{"formula": "a proton bound to O at the 180° domain wall on (100) in tetragonal PbTiO3", "case": "with a and b clamped to SrTiO3, charge +1, defect at (0, 0.5, 0.5) of the non-polar parent's cell, one defect per 65 Å² of wall, wall moving held flat", "xc": "r²SCAN on r²SCAN+rVV10 geometries", "remark": "not checked against measurements; uncorrected for its images' field, which can attract the wall", "domain-wall step barrier through the defect, easier direction [eV]": 0.276, "Eb (wall step through the defect, harder direction) [eV]": 0.438, "highest overall energy barrier for domain-wall motion past the defect in the easier direction [eV]": 0.538, "ΔE_barrier for the DW to pass the defect, overall, harder direction [eV]": 0.538}
{"formula": "N in place of O at the 180° domain wall on (100) in polar orthorhombic (Pca21) Hf0.5Zr0.5O2", "case": "with the tetragonal pattern kept and the polar layers in register, cations ordered in planes that alternate along c, charge -1, defect at (0.25, 0.75, 0.25) of the non-polar parent's cell, 3-fold O site, one defect per 51 Å² of wall, wall moving with oxygen staying in its cation tetrahedron", "xc": "PBEsol on r²SCAN+rVV10 geometries", "remark": "not checked against measurements; the fixed cell favours places midway through a step; depends on the cell's width; uncorrected for its images' field, which can attract the wall", "domain-wall step barrier through the defect, easier direction [eV]": 0.227, "Eb (wall step through the defect, harder direction) [eV]": 0.341, "highest overall energy barrier for domain-wall motion past the defect in the easier direction [eV]": 0.360, "ΔE_barrier for the DW to pass the defect, overall, harder direction [eV]": 0.391}
{"formula": "Mg substituting for Ga paired with O substituting for N at the 180° domain wall on (10-10) in wurtzite GaN", "case": "IDB* (zigzag) domain wall, total defect charge q = 0, defect at x, y, z = (0.333, 0.667, 0) and (0.333, 0.667, -0.5) in the non-polar parent phase cell, one per 99 Å² of wall area, no bowing or kinks during wall motion", "xc": "PBEsol on r²SCAN+rVV10 geometries", "remark": "not checked against measurements", "domain-wall step barrier through the defect, easier direction [eV]": 3.106, "Eb (wall step through the defect, harder direction) [eV]": 3.135, "highest overall energy barrier for domain-wall motion past the defect in the easier direction [eV]": 3.377, "ΔE_barrier for the DW to pass the defect, overall, harder direction [eV]": 3.756, "barrier to domain-wall motion in the defect-free reference, same wall area [eV]": 3.305}
{"formula": "Ag in place of Li at the 180° domain wall on (11-20) in R3c LiNbO3", "case": "the Y wall, charge 0, defect at (0.25, 0.25, 0.25) of the non-polar parent's rhombohedral cell, one defect per 82 Å² of wall", "xc": "LDA on r²SCAN+rVV10 geometries", "remark": "not checked against measurements", "domain-wall step barrier through the defect, easier direction [eV]": 0.046, "Eb (wall step through the defect, harder direction) [eV]": 0.157, "highest overall energy barrier for domain-wall motion past the defect in the easier direction [eV]": 0.264, "ΔE_barrier for the DW to pass the defect, overall, harder direction [eV]": 0.271, "barrier to domain-wall motion in the defect-free reference, same wall area [eV]": 0.141}
{"formula": "Si in place of Al at the 180° domain wall on (11-20) in wurtzite AlN", "case": "the armchair inversion boundary, charge +1, one defect per 107 Å² of wall, wall moving held flat", "xc": "r²SCAN+rVV10", "remark": "not checked against measurements; uncorrected for its images' field, which can attract the wall", "domain-wall step barrier through the defect, easier direction [eV]": 2.628, "Eb (wall step through the defect, harder direction) [eV]": 2.628, "highest overall energy barrier for domain-wall motion past the defect in the easier direction [eV]": 2.633, "ΔE_barrier for the DW to pass the defect, overall, harder direction [eV]": 2.633}
{"formula": "nitrogen substituted on the oxygen site at the 180° domain wall on (010) in ferroelectric Pca2_1 ZrO2", "case": "3-coordinate O site, defect at (0.25, 0.75, 0.25) of the nonpolar prototype cell, charge state -1, one per 54 Å² of a Pbca-type wall that reverses the tetragonal pattern, keeps polar-layer registry and moves with O crossing the cation plane", "xc": "r²SCAN on r²SCAN+rVV10 geometries", "remark": "not checked against measurements; uncorrected for its images' field, which can attract the wall", "domain-wall step barrier through the defect, easier direction [eV]": 0.655, "Eb (wall step through the defect, harder direction) [eV]": 0.709, "highest overall energy barrier for domain-wall motion past the defect in the easier direction [eV]": 0.745, "ΔE_barrier for the DW to pass the defect, overall, harder direction [eV]": 0.762}
{"formula": "In in place of Al at the 180° domain wall on (21-30) in wurtzite AlN", "case": "an IDB* with a kink every 2½ cells, whose step moves those kinks, charge 0, one defect per 82 Å² of wall", "xc": "r²SCAN on r²SCAN+rVV10 geometries", "remark": "not checked against measurements", "domain-wall step barrier through the defect, easier direction [eV]": 0.972, "Eb (wall step through the defect, harder direction) [eV]": 0.984, "highest overall energy barrier for domain-wall motion past the defect in the easier direction [eV]": 1.292, "ΔE_barrier for the DW to pass the defect, overall, harder direction [eV]": 1.302, "barrier to domain-wall motion in the defect-free reference, same wall area [eV]": 1.027}
{"formula": "substitutional Gd atom occupying the Hf site at the (011) wall between head-to-tail 90° domains in polar orthorhombic HfO2 (Pca21)", "case": "twin law (a,c,b) exchanging the b and c axes, defect in the -1 charge state at (0.5, 0.5, 0) of the nonpolar parent structure, one every 74 Å² of wall, wall migration path keeping each O in its own cation tetrahedron", "xc": "PBEsol on r²SCAN+rVV10 geometries", "remark": "not checked against measurements; the periodic cell distorts the wall's potential step; the wall slides freely from some places; uncorrected for its images' field, which can attract the wall", "domain-wall step barrier through the defect, easier direction [eV]": 0.005, "Eb (wall step through the defect, harder direction) [eV]": 0.157, "highest overall energy barrier for domain-wall motion past the defect in the easier direction [eV]": 0.249, "ΔE_barrier for the DW to pass the defect, overall, harder direction [eV]": 0.279}